{"compound": "Ni(111)/InSe monolayer contact", "method": "r²SCAN+rVV10 with HSE06 band edges", "remark": "this method failed a lab check: a barrier's change between two contacts, against spectra", "electron barrier [eV]": 0.385, "hole barrier [eV]": 2.027}
{"compound": "amorphous Y0.6Si0.4O1.7 on 4H-SiC", "method": "r²SCAN with hybrid band edges", "remark": "a learned potential made the glass; this method failed a lab check: barrier for electrons", "electron barrier [eV]": 1.328}
{"compound": "monazite-structured LaPO4(010) covered by Pd(001)", "method": "r²SCAN+rVV10 with HSE06 band edges", "electron barrier [eV]": 4.11}
{"compound": "RuAl(110)/WSe2 monolayer contact", "method": "r²SCAN+rVV10 with HSE06 band edges", "remark": "this method failed a lab check: a barrier's change between two contacts, against spectra", "electron barrier [eV]": 0.849, "hole barrier [eV]": 0.90}
{"compound": "P-6m2 TaN(10-11) contact on Pnma CuSbS2(001)", "method": "r²SCAN+rVV10 with HSE06 band edges", "remark": "this method failed a lab check: a barrier's change between two metals on one substrate", "electron barrier [eV]": 0.96, "hole barrier [eV]": 0.68}
{"compound": "β-YF3-structured YF3(010) covered by Al(001)", "method": "r²SCAN+rVV10 with HSE06 band edges", "electron barrier [eV]": 3.26}
{"compound": "Pd2B–BP(001) interface", "method": "r²SCAN with HSE06 band edges", "remark": "this method failed its lab check", "electron barrier [eV]": 1.34, "hole barrier [eV]": 0.61}
{"compound": "Ni3Al on β-Ga2O3(001)", "method": "r²SCAN with HSE06 band edges", "remark": "this method failed its lab check", "electron barrier [eV]": 0.13, "hole barrier [eV]": 4.05}
{"compound": "Pnma NiGe(001) contact on Fm-3m CaO(100)", "method": "r²SCAN+rVV10 with HSE06 band edges", "remark": "this method failed a lab check: a barrier's change between two metals on one substrate", "electron barrier [eV]": 2.29, "hole barrier [eV]": 3.02}
{"compound": "Ni2Ge–ZnS(110) interface", "method": "r²SCAN with HSE06 band edges", "remark": "this method failed a lab check: a barrier's change between two contacts on one III–V crystal; this method failed a lab check: a barrier's change between two nitrides or other such compounds on Si or Ge", "electron barrier [eV]": 1.45, "hole barrier [eV]": 1.91}
{"compound": "Pnma NiSi(001) contact on Pnnm FeP2(010)", "method": "r²SCAN+rVV10 with HSE06 band edges", "remark": "this method failed a lab check: a barrier's change between two metals on one substrate", "electron barrier [eV]": 0.31, "hole barrier [eV]": 1.30}
{"compound": "P4/nmm CuMnAs(100) contact on Fm-3m ZrO2(111)", "method": "r²SCAN+rVV10 with HSE06 band edges", "remark": "this method failed a lab check: a barrier's change between two metals on one substrate", "electron barrier [eV]": 1.49, "hole barrier [eV]": 3.50}
{"compound": "amorphous Sc0.9Sr0.1O1.45 on 4H-SiC", "method": "r²SCAN with hybrid band edges", "remark": "a learned potential made the glass; this method failed a lab check: barrier for electrons", "electron barrier [eV]": 0.581}
{"compound": "Fm-3m Co2MnSn(110) contact on I-42d CdSnP2(110)", "method": "r²SCAN+rVV10 with HSE06 band edges", "remark": "this method failed a lab check: a barrier's change between two metals on one substrate", "electron barrier [eV]": 0.08, "hole barrier [eV]": 1.12}
{"compound": "Fm-3m TiC(100) contact on Fm-3m CoO(100)", "method": "r²SCAN+rVV10 with HSE06 band edges", "remark": "this method failed a lab check: a barrier's change between two metals on one substrate", "electron barrier [eV]": 2.02, "hole barrier [eV]": 1.60}
{"compound": "monolayer α-In2Se3 (octahedral In down) on Cd(10-10)", "method": "r²SCAN+rVV10 with HSE06 band edges", "remark": "this method failed a lab check: a barrier's change between two contacts, against spectra", "electron barrier [eV]": -0.479, "hole barrier [eV]": 2.017}